First-principles data

CrB-type NiB(110)/cubic BaO(100) junction by r²SCAN+rVV10 (remark: this method failed a lab check: work of separation) -> ideal work of separation (W_sep) 1.58 J m-2
CsCl-type ThTe(100)/cubic CsPbF₃(100) junction, coincidence cell 2 by r²SCAN+rVV10 (remark: this method failed a lab check: work of separation) -> ideal work of separation (W_sep) 2.83 J m-2
orthorhombic HfGeTe₄(010)/orthorhombic Sb₂S₃(100) junction by r²SCAN+rVV10 -> ideal work of separation (W_sep) 0.368 J m-2, minimum distance across the interface d_min 3.54 angstrom, interface dipole Δ -0.163 eV
Ta₂Se/single-layer α-In₂Se₃ (octahedral In down) junction by r²SCAN+rVV10 -> unrelaxed separation energy per unit area 0.415 J m-2, height of the monolayer above the substrate surface 3.08 angstrom, contact work function 3.76 eV, change in vacuum level upon adsorption of the 2D material 0.0335 eV